Computed values

non-crystalline HfO2 layer over a non-crystalline InGa3Zn2O8 underlayer, added Si atom (bonded to 4 O at 1.62 to 1.66 Å; 3.0 Å into the amorphous InGa3Zn2O8 from the interface) at Si on Ga's site with added H (charge +2; 1.8 Å into the amorphous InGa3Zn2O8 from the interface) in a stack / r2SCAN ΔSCF on HSE06 geometries (remark: atoms' shifts narrowly missed their lab check; one small model of the interface; includes a wider rearrangement of the stack) / Si 2p BE vs. amorphous InGa3Zn2O8 VBM (calibrated to one measured line): 100.75 eV